amorphous Al$_{2}$O$_{3}$ surface bearing 7.2 OH groups per nm², reaction Ru(tmm)(CO)3 → Ru(tmm)(CO)2* + CO (Ru(tmm)(CO)3 = tricarbonyl(trimethylenemethane)ruthenium) at a full inhibitor layer of bis(dimethylamino)dimethylsilane (bound by SiMe2(NMe2)2 + H* → SiC4H12N* + C2H7N; 1.8 per nm²), less one molecule per cell,, at a gas pressure of 10 Pa, in a 1.11 nm² simulation cell / transition-state theory on r2SCAN+rVV10 (remark: not checked against measurements; one patch of a glass that a learned potential made; the slab has a lower form; with estimated vibrations) / Arrhenius-form activation energy for release of the gaseous product from the surface at 250 °C: 0.26 eV / log10 of the pre-exponential of the product desorption step in s⁻¹ at 250 °C: 14.5 / log10[k$_{des}$(product) (s⁻¹)] at 250 °C: 12.1
amorphous SiO$_{2}$ surface bearing 4.1 OH groups per nm², reaction O-H* + Hf(MeCp)2Me2 → O-Hf(MeCp)2Me* + CH4 (Hf(MeCp)2Me2 = dimethylbis(methylcyclopentadienyl)hafnium) at a full inhibitor layer of acetic acid (bound by AcOH + OH* → C2H3O2* + H2O; 3.4 per nm²), less one molecule per cell,, at a gas pressure of 10 Pa, in a 1.45 nm² simulation cell / transition-state theory on r2SCAN+rVV10 (remark: not checked against measurements; one patch of a glass that a learned potential made; the separated products may be too high; the slab has a lower form; with estimated vibrations) / Arrhenius-form activation energy for release of the gaseous product from the surface at 250 °C: 0.10 eV / log10 of the pre-exponential of the product desorption step in s⁻¹ at 250 °C: 13.0 / log10[k$_{des}$(product) (s⁻¹)] at 250 °C: 12.0